Computed values

Formula; System; Functional; Remark; Log10 of the reaction probability per collision (100 °C, high-pressure limit); Log10 of the reaction probability per collision (200 °C, high-pressure limit); Log10 of the reaction probability per collision (300 °C, high-pressure limit); Log10 of the reaction probability per collision (400 °C, high-pressure limit)
bimolecular gas-phase exchange WBr5 + SiCl4 → WBr4Cl + SiBrCl3; -; transition-state theory with Eckart tunneling on ωB97M-V//ωB97X-D3(BJ); "not checked against measurements; strong spin-orbit coupling is left out"; -19.2; -16.5; -14.7; -13.4
gas-phase ligand exchange Ru(Me-amd)2(CO)2 + SiH(CH3)3 → RuH(Me-amd)(CO)2 + Si(CH3)3(N(C(CH3)(NCH3))(CH3)); Me-amd: N,N'-dimethylacetamidinate; transition-state theory with Eckart tunneling on ωB97M-V//ωB97X-D3(BJ); "not checked against measurements; part of the path wasn't followed, so the barrier may be higher"; -19.9; -17.3; -15.7; -14.4
gas-phase protolysis Nb((CH3)3CN)(N(CH3)2)3 + CH3CH(CH3)OH → Nb(CH3CH(CH3)O)((CH3)3CN)(N(CH3)2)2 + HN(CH3)2; -; transition-state theory with Eckart tunneling on ωB97M-V//ωB97X-D3(BJ); "this method missed its lab check on rates; overstated, as the saddle lies below the reactants"; -3.2; -4.0; -4.5; -4.8
gas-phase silylation Mo((CH3)3CN)2Cl2 + SiH4 → Mo((CH3)3CN)2(SiH3)Cl + HCl; -; transition-state theory with Eckart tunneling on ωB97M-V//ωB97X-D3(BJ); not checked against measurements; -23.3; -19.3; -16.6; -14.7
gas-phase conversion of BCl(OCH3)2 to B(OCH3)3 via protonolysis by CH3OH with release of HCl; -; transition-state theory with Eckart tunneling on ωB97M-V//ωB97X-D3(BJ); this method missed its lab check on rates; -9.0; -8.4; -7.9; -7.5